First-principles data

Formula & Theory & Result \\
\hline
Pbcn Mo2C(010) on Pbam Bi2Al4O9(001) & r2SCAN+rVV10 & shortest interfacial contact distance 1.91 Å; interface dipole 0.76 eV \\
copper aluminum ditelluride (001) with an antimony selenide (100) overlayer & r2SCAN+rVV10 & shortest interfacial contact distance 3.60 Å \\
trigonal germanium dioxide (10$\bar{1}$0) with a hafnium digermanide (001) overlayer & r2SCAN+rVV10 & shortest interfacial contact distance 1.81 Å; interface dipole -1.46 eV \\
nickel subsulfide (01$\bar{1}$2) with a Pd$_{2}$Ge(10$\bar{1}$0) overlayer & r2SCAN+rVV10 & shortest interfacial contact distance 2.30 Å \\
Cu$_{2}$MgSiS$_{4}$(110) with a tantalum nitride (10$\bar{1}$0) (P$\bar{6}$2m) overlayer & r2SCAN+rVV10 & shortest interfacial contact distance 1.91 Å; interface dipole 0.51 eV \\
potassium manganese fluoride (111) with a tantalum nitride (10$\bar{1}$0) (P$\bar{6}$2m) overlayer & r2SCAN+rVV10 & shortest interfacial contact distance 2.16 Å; interface dipole 0.43 eV \\
trigonal silica(10$\bar{1}$0) with a SrAg$_{5}$(11$\bar{2}$1) overlayer & r2SCAN+rVV10 & shortest interfacial contact distance 2.30 Å \\
I41md NbAs(001) on Ia-3 Sc2O3(100) & r2SCAN+rVV10 & shortest interfacial contact distance 1.96 Å; interface dipole 0.41 eV \\